First-principles data

1. BaSrAl4O8 in No. 44, at 300 K: r2SCAN lattice contribution to the thermal conductivity 3.7 W m⁻¹ K⁻¹, kL (no isotope scattering) 3.7 W m⁻¹ K⁻¹, lattice thermal conductivity at a grain size of 100 nm 2.9 W m⁻¹ K⁻¹, lattice component of thermal diffusivity 1.8 mm²/s, ρc_v 2.10 MJ/(m³ K), anharmonic phonon linewidth as a percentage of phonon frequency (weighted by heat capacity) 1.7